First-principles data

At the DFT (r2SCAN) level, ThPdAsN (P4/nmm, #129) shows an energy above competing phases of -80 meV/atom and a states at Fermi level of 0.39 per eV per atom.